formula & space group & system & method & remark & highest zone-center phonon frequency [cm-1] \\
\hline
MoNb₃ & No. 225 & - & DFT (PBEsol) & without LO-TO splitting & 243 \\
Pt₂MoSe₄Te₂ & No. 12 & - & rVV10 & without LO-TO splitting & 192 \\
Ni₂FeTe₄ & No. 12 & - & DFT (PBEsol) & without LO-TO splitting & 213 \\
PtFrF₆ & No. 166 & -1% isotropic strain within the (0001) plane & DFT (PBEsol) & without LO-TO splitting & 625 \\
Sn₂Ge₂SSe₃ & No. 6 & (001) in-plane biaxial strain of +3%, no out-of-plane cell relaxation & rVV10 & without LO-TO splitting & 236 \\
TiBr₂Cl & No. 1 & - & r2SCAN+D3(BJ) & without LO-TO splitting & 337 \\
Al₃GaP₃Sb & No. 156 & - & GFN1-xTB (tight binding) & without LO-TO splitting & 448 \\
Pt5Al & P-62m & - & DFT (PBEsol) & without LO-TO splitting & 220 \\